MgMnP (magnesium manganese phosphide) (P4/nmm, #129), (100) face, 7.4 Å film; DFT-r2SCAN; work function: 4.3 eV
intermetallic Zr5Ga3, (101) film, about 7 Å thick; DFT (LDA); work function: 4.0 eV
ErHCl (R-3m, #166), sheet, 1 layer; rVV10+SOC; work function: 4.6 eV
MoIr5 (C2/m), (010) surface, 3.8 Å film; DFT-PBEsol; work function: 5.4 eV
intermetallic WCr (001) surface (P4/nmm, #129), 6.0 Å film; DFT-r2SCAN; work function: 4.4 eV
TiW8 (I4/mmm), (110) surface, 13.4 Å film; r2SCAN+rVV10; work function: 5.0 eV
MgPdGa (Pnma), (010) surface, 8.3 Å film; DFT-HSE06; work function: 4.1 eV
Fe2NiTe2 (iron nickel telluride), Co atom occupying a Fe lattice site (Co_Fe) in a sheet, 1 in 8; DFT-PBEsol; work function: 4.2 eV
intermetallic IrRhNi2Al4 (11-20) surface (R-3m, #166), 8.3 Å film; DFT-HSE06; work function: 5.0 eV
intermetallic Ta3Cu2Al3 (11-20) surface (P3m1, #156), 8.7 Å film; DFT-PBEsol; work function: 4.4 eV
Zr3Te (zirconium telluride) (P4/mmm, #123), (110) face, 5.2 Å film; DFT-PBEsol; work function: 3.8 eV
NbVMo2B4 (niobium vanadium molybdenum boride) (Amm2, #38), (010) face, 6.3 Å film; DFT-r2SCAN; work function: 4.3 eV
intermetallic SrRhZn, (100) film, about 9 Å thick (on the ordered crystal's own axes), with Co for the outermost Rh; DFT-PBEsol; work function: 3.1 eV
CoPd2 (C2/m), (001) surface, 11.9 Å film; DFT-PBEsol; work function: 4.9 eV
TiTcCoSn (F-43m), (110) surface, 4.3 Å film; DFT-r2SCAN (remark: doubtful); work function: 4.2 eV
Au2Cu8Ge (C2/m), (110) surface, 9.6 Å film; MS-B86bl; work function: 4.5 eV